At the r2SCAN on r2SCAN+rVV10 geometries level, an O atom (in a molecule with no bond to the surface; bonded to H and O; accepting an H bond from O) of intact adsorbed H2O2 on OH-terminated α-cristobalite SiO2(101) bearing 4.9 single Si–OH groups per square nanometer (surface coverage 0.61 nm⁻²) (remark: less sure, as electrons probably drifted into a level that the hole pulls down) shows a Bader charge of O with the core hole (hole charge included) of -0.43 e and a ΔN_Bader of the adsorbate (core-hole state minus ground state, overestimates charge transfer) of 0.22.